formula; functional; remark; result; observed
cubic CdSe(110) grown on Cs2TeCl6(110); r2SCAN+rVV10 with HSE06 band edges; -; "valence band lineup (CdSe measured from Cs2TeCl6) 1.44 eV; conduction band lineup (CdSe measured from Cs2TeCl6) -0.36 eV"; -
Ti(0001) on TaN-terminated ε-TaN-structured TaN(11−21); r2SCAN+rVV10; -; interface distance d_int 1.84 Å; -
AgScO2(11-20)/Ga2S3(010); r2SCAN+rVV10; -; shortest distance across the interface 1.87 Å; -
WC(10-11)/MgSiAs2(110); r2SCAN+rVV10; -; "shortest distance across the interface 2.01 Å; interface dipole potential step ΔV -0.47 eV"; -
Pt(001) on MgO(001); r2SCAN+rVV10 with HSE06 band edges; -; Schottky barrier to the conduction band 4.20 eV; -
ZnSe(100) grown on LiCoO2(10-14); r2SCAN+rVV10 with HSE06 band edges; -; "valence band lineup (ZnSe measured from LiCoO2) 1.29 eV; conduction band lineup (ZnSe measured from LiCoO2) -0.62 eV"; -
Bi(01-12) contact to ML α-In2Se3 (octahedral In down); r2SCAN+rVV10 with HSE06 band edges; this method failed a lab check: a barrier's change between two contacts, against spectra; "Schottky barrier to the conduction band -0.424 eV; Schottky barrier to the valence band 1.961 eV"; -
VRh/β-Ga2O3(001) metal-semiconductor junction; r2SCAN; -; interfacial energy σ 0.22 J m⁻²; -
2D heterostructure HfNBr/SnS; r2SCAN+rVV10 with HSE06 band edges; -; conduction band lineup (HfNBr measured from SnS) -1.108 eV; -
monolayer phosphorene on Cr(110); r2SCAN+rVV10 with HSE06 band edges; "the sheet didn't stay whole; this method failed a lab check: a barrier's change between two contacts, against spectra"; "Schottky barrier to the conduction band 0.569 eV; Schottky barrier to the valence band 0.948 eV"; -
RhSi/Si(001) metal-semiconductor junction, with S segregated at the interface; r2SCAN with HSE06 band edges; this method failed its lab check; "Schottky barrier to the conduction band 0.57 eV; Schottky barrier to the valence band 0.54 eV"; -
InGaN2(100) [wurtzite (11-20)]/Mg3Nb6O11(0001); r2SCAN+rVV10; -; "interface separation energy 1.59 J m⁻²; shortest distance across the interface 1.91 Å; interface dipole potential step ΔV 0.46 eV"; -
monolayer GeSe on Re(10-10); r2SCAN+rVV10 with HSE06 band edges; "the sheet didn't stay whole; this method failed a lab check: a barrier's change between two contacts, against spectra"; "Schottky barrier to the conduction band 0.687 eV; Schottky barrier to the valence band 1.184 eV"; -
MgAg(110)/TiO2(101) [I4_1/amd]; r2SCAN+rVV10; -; "shortest distance across the interface 1.95 Å; interface dipole potential step ΔV -0.82 eV"; -
AlP(110) grown on SrSnO3(010); r2SCAN+rVV10 with HSE06 band edges; -; "valence band lineup (AlP measured from SrSnO3) 2.29 eV; conduction band lineup (AlP measured from SrSnO3) 0.98 eV"; -
Sc5Si3/Si(111) metal-semiconductor junction, with Ga segregated at the interface; r2SCAN with HSE06 band edges; this method failed its lab check; "Schottky barrier to the conduction band 0.16 eV; Schottky barrier to the valence band 0.96 eV"; -
TaB/GaN(000-1) metal-semiconductor junction; r2SCAN with HSE06 band edges; this method failed its lab check; "Schottky barrier to the conduction band -0.07 eV; Schottky barrier to the valence band 3.22 eV"; -
Ni3Sn4/Ge(111) metal-semiconductor junction; r2SCAN with HSE06 band edges; this method failed its lab check; "Schottky barrier to the conduction band 0.71 eV; Schottky barrier to the valence band -0.06 eV"; -
CuBr(110) grown on SiGe(110), coincidence cell 2; r2SCAN+rVV10 with HSE06 band edges; this method missed its lab check; "valence band lineup (CuBr measured from SiGe) -0.53 eV; conduction band lineup (CuBr measured from SiGe) 0.64 eV"; -
InGaAs2(100) [zincblende (110)] with a LaB6(111) overlayer; r2SCAN+rVV10 with HSE06 band edges; this method failed a lab check: a barrier's change between two metals on one substrate; "Schottky barrier to the conduction band -0.04 eV; Schottky barrier to the valence band 0.60 eV"; -
MgAs4(100) with a Tb(0001) overlayer; r2SCAN+rVV10 with HSE06 band edges; "this method failed a lab check: a barrier's change between two metals on one substrate; 4f levels left out"; "Schottky barrier to the conduction band 0.68 eV; Schottky barrier to the valence band 0.73 eV"; -
a-Mg0.8Nd0.2O1.1 in contact with GaN; r2SCAN; a learned potential made the glass; "gate insulator density ρ_ins 4.104 g/cc; insulator's high-frequency relative permittivity ε∞ 3.270"; -
TaO2(100)/Lu2O3(110); r2SCAN+rVV10; this method failed a lab check: work of separation; interface separation energy 2.16 J m⁻²; -
GaSb(100) grown on AlSb(100), coincidence cell 2; r2SCAN+rVV10 with HSE06 band edges; this method missed its lab check; conduction band lineup (GaSb measured from AlSb) -0.42 eV; the interface of GaSb with AlSb: conduction band offset 0.5 eV (AlSb's edge is the higher, superlattice)